We ran r²SCAN on skutterudite LaOs4As12 and found that its net magnetic moment is 0.0 μB per atom. We ran r²SCAN on europium hydride bromide (P4/nmm) and found that its density is 6.21 g/cm³, its energy above competing phases is -36 meV/atom and its cohesive energy is 3.51 eV/atom. When NaFeS2 (I-42d) is calculated with GGA-PBEsol, the largest atomic moment is 2.73 μB, the magnetisation is 0.00 T and the lead of parallel spins over the best other order is -225 meV per magnetic atom. When CoRh2Te4 (C2/m) (spin-paired calculation) is calculated with GGA-PBE, the formation energy is -0.3 eV per atom.